Simulation summary

Within LDA, an antimony atom occupying a tellurium lattice site (SbTe) in ordered KTe₀.₅S₁.₅ in P2₁/c (1 in 4) is found to have a net spin magnetization integrated over the cell of 0.999 μ_B and a maximum local spin moment of 0.131 μ_B.

Within HSE06, a phosphorus atom occupying a selenium lattice site (PSe) in ordered BaSe₀.₂₅Te₀.₇₅ in Cmmm (1 in 4) is found to have a net spin magnetization integrated over the cell of 1 μ_B and a maximum local spin moment of 0.713 μ_B.

Within PBEsol, Co substituting for Zn in spinel ZnGa2O4 in Fd-3m (1 in 4) is found to have a net spin magnetization integrated over the cell of 3 μ_B and a maximum local spin moment of 2.420 μ_B.

A vanadium atom occupying a tin lattice site in O4 Sn1 Sr2 in P4₂/ncm (1 in 4) was studied in TM, where its net spin magnetization integrated over the cell equals 1 μ_B and its maximum local spin moment equals 0.925 μ_B.